DFT results

## orthorhombic Co4CN (No. 43)
r²SCAN results
average distance between C and its 6 nearest neighbours: 1.886 Å

## Zr4V8W4CN7 (Fmm2)
r²SCAN results
average distance between C and its 6 nearest neighbours: 2.163 Å

## Zr4Ta2Si4C (C2/m)
r²SCAN results
average distance between C and its 6 nearest neighbours: 2.343 Å
average distance between Si and its 6 nearest neighbours: 2.612 Å